Simulation summary

formula, symmetry, system, method, remark, principal ¹⁷O hyperfine value (smallest in size) [MHz], principal ¹⁷O hyperfine value (middle in size) [MHz], principal ¹⁷O hyperfine value (largest in size) [MHz], core-polarization part of the isotropic ¹⁷O hyperfine coupling [MHz]
α-Al2O3, R-3c, "Pd on Al's site, charge 0, spin 1/2, about C1 symmetry, nucleus: O with 3 Al at 1.87 to 2.02 Å and 1 Pd at 2.01 Å, 2.01 Å from the atom with the most spin, mean of 3 alike", HSE06, -, -12.4, -12.5, -26.4, 2.95
ordered Hf₀.₅Zr₀.₅O₂, Pc, "Hf-site Sr paired with a vacancy on the O sublattice, polar orthorhombic phase, Hf and Zr in alternate (001) planes, charge -1, spin 1/2, on the O site with 2 Hf and 1 Zr at a mean 2.11 Å, about C1 symmetry, nucleus: O with 2 Hf at 2.03 to 2.23 Å and 1 Zr at 2.15 Å, 4.03 Å from the atom with the most spin", HSE06, -, -5.53, -5.76, -11.4, 1.20
monoclinic HfO2, P21/c, "La on Hf's site next to Sn on Hf's site, charge 0, spin 1/2, about C1 symmetry, nucleus: O with 1 O at 2.14 Å and 3 Hf at 2.16 to 2.18 Å, with the most spin", HSE06, -, 29.0, 29.7, -254, 80.9
monoclinic ZrO2, P21/c, "La on Zr's site next to Nb on Zr's site, charge +1, spin 1/2, about C1 symmetry, nucleus: O with 1 O at 2.10 Å and 4 Zr at 2.21 to 2.51 Å, with the most spin", HSE06, "a lower, rearranged state exists", 4.10, 5.10, -229, 67.2